amorphous mixed oxide of indium, gallium and zinc in the atomic proportions 2:1:1, O atom (bonded to 2 In and 1 Ga; to 2 In, 1 Ga and 1 Zn without the defect; 4.00 Å from the defect) at an O vacancy holding one H (charge +1; as H on metal; the missing O was bonded to 3 In and 1 Zn; nearest metals In at 1.9 Å, In at 2.2 Å, In at 2.3 Å, Ga at 3.5 Å and Zn at 3.5 Å); LAK on r²SCAN geometries (remark: such values missed their lab check; a learned potential made the glass; includes a lasting rearrangement of the glass; the sign means little, as η is near 1); quadrupole coupling C_Q of ¹⁷O -2.96 MHz
process WS(g) + e⁻ → W⁺(g) + S(g) + 2e⁻; B2GP-PLYP-D3(BJ)//ωB97X-D3(BJ) (remark: not checked against measurements; a ground state's spin is unsure; spin-contaminated); thermochemical threshold energy at 0 K 12.88 eV
low-density a-InGaZnO$_{4}$ model with ρ = 5.24 g·cm⁻³, O atom (bonded to 2 In, 1 Ga and 1 Zn; to 2 In and 1 Zn without the defect; 3.58 Å from the defect) at interstitial H (charge +1; as a hydroxyl; nearest metals Zn at 2.4 Å, Zn at 2.4 Å, In at 2.7 Å, In at 2.7 Å and In at 2.7 Å); HSE06 on r²SCAN geometries (remark: such values missed their lab check; a learned potential made the glass; the sign means little, as η is near 1); quadrupole coupling C_Q of ¹⁷O -2.98 MHz
P42/mnm SnO$_{2}$ with [Ta_Sn] = 1.1×10²¹ cm⁻³ (4.17% of Sn sites), periodic array of neutral dopants, at the undoped r2SCAN lattice, no spin-orbit coupling; HSE06 on r²SCAN geometries (remark: not checked against measurements); dopant scattering potential for electrons (rms matrix element times cell volume, between states 0.65 Å⁻¹ apart and 1.50 eV from the band edge) 72 eV Å³
a-Si$_{3}$N$_{4}$ surface bearing 4.3 NH$_{2}$ groups and 4.3 NH groups per nm², reaction N-H* + HfCl4 → N-HfCl3* + HCl at a full inhibitor layer of benzenethiol (bound by PhSH + NH2* → C6H5S* + NH3; 3.4 per nm²), less one molecule per cell,, 1.16 nm² cell, gas at 10 Pa; transition-state theory on r²SCAN+rVV10 (remark: not checked against measurements; its edge-sharing tetrahedra may be unusually reactive; one patch of a glass that a learned potential made; the slab has a lower form; with estimated vibrations); log10 of the rate constant of desorption of the gaseous product in s⁻¹ (250 °C) 11.9; log10 of the reaction probability per collision (250 °C) -7.2
silicon, complex formed by B on a lattice site and a F interstitial, charge 0, C1 but nearly Cs symmetry; PBEsol at r²SCAN's lattice; mean distance from F to 2 Si neighbours (for the defect's F, 64-site cell, one k-point) 1.776 Å; mean distance from B to 2 Si neighbours (for the defect's B, 64-site cell, one k-point) 2.039 Å
(-211) twin boundary in the monoclinic phase of HfO$_{2}$; DFT-r2SCAN; shortest Hf-Hf distance 3.18 Å; shortest Hf-O distance 2.00 Å; shortest O-O distance 2.45 Å
α-cristobalite SiO$_{2}$(101) surface with 4.9 single silanol groups per nm², band of the Si-O stretch of OH bonded to Si (mixed with the bend of OH bonded to Si; motion of the slab's own bonds; 3 modes per cell) at the reacting site before the step O-H* + SiMe2(NMe2)2 → O-SiMe(NMe2)2* + CH4, 1.6 nm² cell; rev-vdW-DF2 (remark: such values missed their lab check in r2SCAN+rVV10); harmonic wavenumber (intensity-weighted mean) 881 cm-1
monoclinic HfO2(010) between Mo(110) electrodes, Mo atom (bonded to 2 O at 2.18 to 2.24 Å and 8 Mo at 2.64 to 3.22 Å; in the electrode's outer plane) in a stack; PBEsol ΔSCF on r²SCAN geometries (remark: atoms' shifts narrowly missed their lab check; one small model of the interface); core-level Mo 3d5/2 binding energy (from the Fermi level, calibrated to one measured line) 228.32 eV; core-level Mo 3d binding-energy shift (relative to the mean line inside the electrode) 0.14 eV; initial-state part of the Mo 3d shift (relative to the mean line inside the electrode) 0.34 eV; final-state (screening) part of the Mo 3d shift (relative to the mean line inside the electrode) -0.20 eV
c-boron phosphide, Ru interstitial, in the growth that favours it most, with chemical potentials relative to the elements of -0.66 eV for Ru; r²SCAN with HSE06 band edges (remark: a lower state may be missing; an unsure finite-size correction; not checked against measurements); formation energy with Fermi level at valence band top (charge +2) 5.31 eV
Mo(CO)2 adsorbed on the Mo(110) surface precovered with 11.4 × 10^14 O atoms/cm², 1.75 nm² cell; rev-vdW-DF2 (remark: this method missed its lab check on clean surfaces; the layer has a lower arrangement that the search missed); formation energy (against Mo(s), CH4(g), H2O(g) and H2(g)) 3.97 eV
gas-phase conversion of SiCl(CH$_{3}$)$_{3}$ to SiCl(CH$_{3}$)$_{2}$(OCH$_{3}$) via protonolysis by CH$_{3}$OH with release of CH$_{4}$; transition-state theory with Eckart tunneling on CCSD(T)//ωB97X-D3(BJ) (remark: the same calculation in ωB97M-V missed its lab check on rates); log10 of the rate constant in cm³ molecule⁻¹ s⁻¹ (100 °C, high-pressure limit) -37.0; log10 of the rate constant in cm³ molecule⁻¹ s⁻¹ (200 °C, high-pressure limit) -32.3; log10 of the rate constant in cm³ molecule⁻¹ s⁻¹ (300 °C, high-pressure limit) -29.2; log10 of the rate constant in cm³ molecule⁻¹ s⁻¹ (400 °C, high-pressure limit) -26.9
gaseous B2Cl4⁻, doublet, anion of: diboron tetrachloride; ωB97X-D3(BJ); Hirshfeld charge on each Cl atom -0.20 e; Hirshfeld charge on each B atom -0.09 e; Hirshfeld spin population on each Cl atom 0.07; Hirshfeld spin population on each B atom 0.35
Pca2_1 Hf$_{0.5}$Zr$_{0.5}$O$_{2}$:(La,Sc) with 3.12% La and 3.12% Sc on the cation sublattice and 1.56% charge-compensating V_O on the O sublattice, stress-free, one quasi-random Hf15Zr15LaScO63 cell, lowest unconstrained path found for polarization reversal in 32 formula units; DFT-r2SCAN (remark: not checked against measurements); switching barrier 38.4 meV per formula unit
pristine Ru(0001), reaction Hf(NMe2)4 → Hf(NMe2)3* + NMe2* (Hf(NMe2)4 = tetrakis(dimethylamido)hafnium) at a full inhibitor layer of ethanethiol (bound by EtSH → C2H5S* + ½ H2; 6.3 per nm²), 1.57 nm² cell, gas at 10 Pa; transition-state theory on r²SCAN+rVV10 (remark: not checked against measurements; a structure isn't fully relaxed; from a constrained structure, not a true saddle; the final products' energy is unknown; with estimated vibrations); log10 of the net rate per site in s⁻¹, ignoring competing reactions (150 °C) -54.9; log10 of the net rate per site in s⁻¹, ignoring competing reactions (250 °C) -45.7; log10 of the net rate per site in s⁻¹, ignoring competing reactions (350 °C) -39.4
gas-phase dissociative electron attachment e⁻ + MoCl(OEt) → Mo(OEt)⁻ + Cl; ωB97M-V//ωB97X-D3(BJ) (remark: not checked against measurements); thermochemical threshold energy at 0 K 3.61 eV
amorphous In-Ga-Zn oxide (In:Ga:Zn = 5:1:3), metal atom (of those within 4 Å) whose 1s level changes most at interstitial H (charge +1); HSE06 ΔSCF on r²SCAN geometries (remark: not checked against measurements; a learned potential made the glass; without the cell's charged background, about 0.2 eV higher per unit of positive charge; some sites aren't minima in HSE06; some sites include a lasting rearrangement of the glass); core-level Zn 2p binding-energy shift (relative to its element's mean in the defect-free film, mean over 6 sites where that is Zn) 0.11 eV; core-level Zn 2p binding-energy shift (relative to its element's mean in the defect-free film, lowest of 6 sites where that is Zn) -0.20 eV; core-level Zn 2p binding-energy shift (relative to its element's mean in the defect-free film, highest of 6 sites where that is Zn) 0.27 eV
Langmuir–Hinshelwood step cyclo[CCCH$_{2}$CH$_{2}$CCHCH$_{2}$CH](a) + O(a) → cyclo[CCCH$_{2}$CHCCHCH$_{2}$CH](a) + OH(a) over Ir(111); optB88-vdW//rev-vdW-DF2 (remark: not checked against measurements); reaction energy (each species adsorbed separately) 0.38 eV
SiFN(CH3)2 adsorbed on Si-terminated IrSi(011) (axes b < a < c); r²SCAN+rVV10//rev-vdW-DF2 (remark: the same calculation in rev-vdW-DF2 missed its lab check); formation energy (against CH4(g), NH3(g), SiH4(g), HF(g) and H2(g)) -2.27 eV
gaseous CoI(CO)3, name: tricarbonyliodocobalt; r²SCAN-D4//ωB97X-D3(BJ) (remark: not checked against measurements; the double hybrid and the other functionals disagree; a ground state's spin is unsure; probably a little low, as the bonds to iodine come out too short); vertical electron affinity 1.80 eV
anatase TiO$_{2}$:Mg,Sb (1 Mg and 2 Sb at Ti sites, 8-formula-unit cell), lowest arrangement found, stress-free, space group P2, the ideal anatase cell's axes a ≤ b; r²SCAN+rVV10 (remark: not checked against measurements; includes local shifts around the defects); mean polar displacement of Ti along a 0.010 Å; mean polar displacement of Ti along b 0.010 Å; mean polar displacement of Ti along c 0.000 Å; ionic polarization from formal charges 1.3 μC/cm²
amorphous GaZnO_x (Ga/Zn = 1/2), Zn atom (bonded to 4 O; 3.02 Å from the defect) at an O vacancy holding two H (charge 0; as two H on metals; the missing O was bonded to 2 Ga and 1 Zn; nearest metals Ga at 1.8 Å, Zn at 2.0 Å, Zn at 2.5 Å, Zn at 2.6 Å and Zn at 3.5 Å); HSE06 on r²SCAN geometries (remark: such values missed their lab check; a learned potential made the glass; includes a lasting rearrangement of the glass); quadrupole coupling C_Q of ⁶⁷Zn 13.3 MHz
one H substituting for O in amorphous In-Ga-Zn oxide (In:Ga:Zn = 5:1:6), charge 0, with H bonded to Zn at 1.65 Å, In at 1.88 Å, and 2.44 Å from the nearest O; DFT-r2SCAN (remark: a learned potential made the glass); Bader charge of H -0.45 e
In$_{2}$O$_{3}$ (amorphous), O atom (bonded to 4 In; 3.27 Å from the defect) at an O vacancy (charge +2; the missing O was bonded to 3 In; nearest metals In at 2.5 Å, In at 2.7 Å, In at 2.8 Å, In at 2.9 Å and In at 3.6 Å); HSE06 on r²SCAN geometries (remark: such values missed their lab check; a learned potential made the glass); quadrupole coupling C_Q of ¹⁷O -2.24 MHz